Computed values

Pb4MgTe2S2Se (space group C2/m)
functional: DFT-HSE06
crystal density: 7.295 g cm⁻³
average nearest-neighbor distance: 2.914 Å
unit-cell edge length a: 14.35 Å
b lattice parameter: 4.335 Å
lattice parameter c: 10.57 Å
β (conventional cell): 120.0 degrees

CoMn2 (space group P-3m1)
functional: DFT-PBEsol
remark: doubtful
crystal density: 8.396 g cm⁻³
average nearest-neighbor distance: 2.432 Å
unit-cell edge length a: 3.978 Å
lattice parameter c: 4.873 Å
mean Mn-site bond distance (CN = 8): 2.437 Å

WNbCN (space group Pm)
functional: DFT-PBEsol
crystal density: 11.97 g cm⁻³
average nearest-neighbor distance: 2.185 Å
unit-cell edge length a: 5.061 Å
b lattice parameter: 2.839 Å
lattice parameter c: 5.848 Å
β (conventional cell): 90.01 degrees

Pd2Re (space group Cmcm)
functional: DFT-r2SCAN
crystal density: 15.13 g cm⁻³
average nearest-neighbor distance: 2.670 Å
unit-cell edge length a: 8.134 Å
b lattice parameter: 4.823 Å
lattice parameter c: 4.465 Å
mean Pd-site bond distance (CN = 12): 2.748 Å

SnCoMnTi (space group F-43m), -1.5% biaxial strain parallel to (001)
functional: DFT-r2SCAN
crystal density: 8.689 g cm⁻³
average nearest-neighbor distance: 2.592 Å
shortest center-to-vertex distance in the Mn coordination polyhedron: 2.592 Å
longest Mn–neighbour distance in the first coordination sphere: 2.592 Å
strain component in the direction normal to (001): 1.125 %

A15 V3Ge (space group Pm-3n), under uniaxial strain of -1.2% in the [110] direction
functional: DFT-r2SCAN
crystal density: 7.067 g cm⁻³
average nearest-neighbor distance: 2.426 Å
shortest center-to-vertex distance in the Ge coordination polyhedron: 2.641 Å
longest Ge–neighbour distance in the first coordination sphere: 2.651 Å
mean transverse strain ε_trans: 0.458 %

CsCl-type YTl
functional: DFT-PBEsol
crystal density: 9.329 g cm⁻³
average nearest-neighbor distance: 3.237 Å
unit-cell edge length a: 3.737 Å
mean Tl-site bond distance (CN = 8): 3.237 Å
measured: a = 3.751 Å (CsCl type, 298 K)

ZB GaAs, -1% biaxial strain parallel to (110)
functional: DFT-r2SCAN
crystal density: 5.356 g cm⁻³
average nearest-neighbor distance: 2.437 Å
shortest center-to-vertex distance in the Ga coordination polyhedron: 2.437 Å
longest Ga–neighbour distance in the first coordination sphere: 2.448 Å
strain component in the direction normal to (110): 0.550 %
measured: unstrained GaAs (cubic, F-43m): density 5.3 g/cm³ (single crystal)

Zn3MgS2Se2 (space group C2)
functional: DFT-r2SCAN
crystal density: 4.194 g cm⁻³
average nearest-neighbor distance: 2.384 Å
unit-cell edge length a: 12.47 Å
b lattice parameter: 5.597 Å
lattice parameter c: 5.602 Å
β (conventional cell): 116.4 degrees

Al2YN3 (space group Imm2)
functional: DFT-r2SCAN
crystal density: 4.075 g cm⁻³
average nearest-neighbor distance: 1.943 Å
unit-cell edge length a: 3.275 Å
b lattice parameter: 10.07 Å
lattice parameter c: 4.568 Å
mean Y-site bond distance (CN = 4): 2.256 Å

Pb8S3Se4Te (space group R3m)
functional: DFT-r2SCAN
crystal density: 7.861 g cm⁻³
average nearest-neighbor distance: 3.043 Å
unit-cell edge length a: 4.346 Å
lattice parameter c: 85.13 Å
average distance from the Pb site to its first coordination shell: 3.064 Å

Fe7Co (space group Fm-3m)
functional: DFT-PBEsol
remark: doubtful
crystal density: 9.326 g cm⁻³
average nearest-neighbor distance: 2.419 Å
unit-cell edge length a: 6.843 Å
mean Fe-site bond distance (CN = 12): 2.419 Å

B3As2Sb (space group P3m1)
functional: DFT-r2SCAN
crystal density: 5.537 g cm⁻³
average nearest-neighbor distance: 2.095 Å
unit-cell edge length a: 3.502 Å
lattice parameter c: 8.586 Å
mean B-site bond distance (CN = 4): 2.146 Å

Pb5Si3 (space group Pm)
functional: DFT-r2SCAN
crystal density: 7.138 g cm⁻³
average nearest-neighbor distance: 2.720 Å
unit-cell edge length a: 7.450 Å
b lattice parameter: 4.444 Å
lattice parameter c: 7.872 Å
β (conventional cell): 90.03 degrees

CaSrNBr (space group P63mc)
functional: DFT-r2SCAN
crystal density: 4.109 g cm⁻³
average nearest-neighbor distance: 2.674 Å
unit-cell edge length a: 3.809 Å
lattice parameter c: 14.25 Å
mean Br-site bond distance (CN = 6): 3.174 Å

CuNiSr2Sb2 (space group P-6m2)
functional: DFT-r2SCAN
crystal density: 5.816 g cm⁻³
average nearest-neighbor distance: 2.831 Å
unit-cell edge length a: 4.404 Å
lattice parameter c: 9.197 Å
mean Sb-site bond distance (CN = 3): 2.543 Å